First-principles data

Compound	Space group	System	Method	Remark	Result
amorphous In-Ga-O with In:Ga = 2:1	-	O atom (bonded to 2 In and 1 Ga; 3.71 Å from the defect) at an O vacancy holding one H (charge -1; as H on metal; the missing O was bonded to 3 In and 1 Ga; nearest metals In at 1.9 Å, Ga at 2.1 Å, In at 2.1 Å, In at 2.6 Å and In at 3.3 Å)	DFT (r2SCAN)	such values missed their lab check; a learned potential made the glass; the structure isn't a minimum in HSE06; it may ionize in a larger cell; metals trap two of the electrons, and in HSE06 such forms are almost never as stable as charge +1	¹⁷O quadrupole coupling constant (C_Q) 5.24 MHz; EFG asymmetry parameter η 0.39
orthorhombic Co₂Si	Pnma, no. 62	random distribution of Co on the Si sublattice, Mott two-current model, 12.0 in every 100 lattice sites, equivalent to 36% of Si sites, spins initialized ferromagnetically, lattice vibrations neglected, direction-averaged	r2SCAN + Kubo-Greenwood on PBEsol geometries	may be somewhat high, as the method gives the perfect crystal a resistivity too; spin mixing could raise it; unreliable and perhaps mostly an artifact, as the method gives even the perfect crystal a sizable resistivity; the host has few or slow carriers, so it may be off severalfold; functionals differ widely on it; any ferromagnetism of this host is weak, and may not be real; this functional tends to overestimate metals' moments	ρ_res 65.1 micro-ohm cm; ratio of residual resistivity ρ0 to defect content 5.4 μΩ cm per % of sites
amorphous In-Ga oxide (In:Ga = 3:1)	-	Ga atom (neighbours O at 1.84, 1.89, 1.96 and 2.04 Å; H at 1.69 Å; nearest metal In at 3.15 Å; 1.69 Å from the defect) at interstitial H (charge -1; as H on metal; nearest metals Ga at 1.7 Å, In at 2.0 Å, Ga at 2.6 Å, In at 3.6 Å and Ga at 3.7 Å)	HSE06 on r2SCAN geometries	such values missed their lab check; a learned potential made the glass; usually not the lowest form at this charge	⁷¹Ga quadrupole coupling constant (C_Q) 10.6 MHz; EFG asymmetry parameter η 0.48
the reactant complex of the gas-phase abstraction WO2Cl2 + SiCl3 → WO2Cl + SiCl4	-	doublet	ωB97M-V//ωB97X-D3(BJ)	not checked against measurements; strong spin-orbit coupling is left out	enthalpy relative to the separated reactants at 298 K -14.0 kJ/mol
all-amorphous Al₂O₃-on-In₃GaZn₂O₈ stack	-	Zn atom (bonded to 3 O at 1.99 to 2.12 Å and 1 Zn at 2.48 Å; 2.0 Å from the defect's centre; 7.3 Å into the amorphous In3GaZn2O8 from the other interface) at an O vacancy (charge 0; 6.8 Å into the amorphous In3GaZn2O8 from the interface) in a stack	PBEsol ΔSCF on HSE06 geometries	atoms' shifts narrowly missed their lab check; one small model of the interface; includes a wider rearrangement of the stack; atoms move off their sites	core-level shift (CLS) of Zn 2p from its mean binding energy inside the pristine (defect-free) amorphous In₃GaZn₂O₈ -0.15 eV; zinc 2p chemical shift excluding final-state screening, referred to the average photoemission line inside the amorphous In₃GaZn₂O₈ film without the defect 0.57 eV; ΔBE(Zn 2p), final-state component, w.r.t. avg. BE inside defect-free a-In₃GaZn₂O₈ -0.72 eV
amorphous SiO2 between Mo(110) electrodes with 1.8 more O per nm²	-	Si atom (bonded to 4 O at 1.57 to 1.67 Å; 3.0 Å from the defect's centre; 4.5 Å into the amorphous SiO2 from the electrode's outer plane) at Mg on Si's site (3.2 Å into the amorphous SiO2 from the electrode's outer plane) in a stack	LAK ΔSCF on r2SCAN geometries	atoms' shifts narrowly missed their lab check; one small model of the interface; the stack has a lower, rebuilt form; includes a wider rearrangement of the stack; the oxide's binding energies are probably too high	Fermi-level-referenced Si 2p binding energy (calibrated with one measured line) 103.29 eV
rearranged form of bare monoclinic HfO2(001), then modified (O replaced by 2 Cl: 0.9 per nm²)	-	recoil ejection of Cl from the surface, kick along the outward normal to the Cl atom, which has 1 Cl-Hf bond to the surface and is outermost, 1.06 nm² cell at 0 K	HSE06 on r2SCAN geometries	not checked against measurements	energy cost of removing a neutral chlorine atom with all atomic positions fixed 5.53 eV
cubic IrAl	Pm3̄m, no. 221	yttrium-for-aluminum substitution	PBEsol on r2SCAN geometries	not checked against measurements	Y impurity formation energy, referenced to bulk Y and bulk Al 1.53 eV